{"compound": "Ti2Co3Sn2", "space_group": "R3m", "method": "r²SCAN", "remark": "metallic, and in good metals electrons carry most of the heat", "bulk over shear modulus": 2.07, "longitudinal sound speed [km/s]": 5.56, "transverse sound speed [km/s]": 3.02, "mean sound speed [km/s]": 3.37, "Debye temperature [K]": 405, "minimum lattice thermal conductivity [W/(m K)]": 1.1}
{"compound": "ε-Cu3Sn", "space_group": "Cmcm", "method": "r²SCAN", "remark": "metallic, and in good metals electrons carry most of the heat", "bulk over shear modulus": 2.72, "longitudinal sound speed [km/s]": 4.50, "transverse sound speed [km/s]": 2.23, "mean sound speed [km/s]": 2.51, "Debye temperature [K]": 309, "minimum lattice thermal conductivity [W/(m K)]": 0.86}
{"compound": "orthorhombic FeAl2TeO8", "space_group": "Cmmm", "method": "r2SCAN+U", "bulk over shear modulus": 1.57, "longitudinal sound speed [km/s]": 8.83, "transverse sound speed [km/s]": 5.18, "mean sound speed [km/s]": 5.74, "Debye temperature [K]": 807, "minimum lattice thermal conductivity [W/(m K)]": 2.4}
{"compound": "La2Cu3AuAl4", "space_group": "P-4m2", "method": "r²SCAN", "remark": "metallic, and in good metals electrons carry most of the heat", "bulk over shear modulus": 2.27, "longitudinal sound speed [km/s]": 4.66, "transverse sound speed [km/s]": 2.45, "mean sound speed [km/s]": 2.74, "Debye temperature [K]": 305, "minimum lattice thermal conductivity [W/(m K)]": 0.74}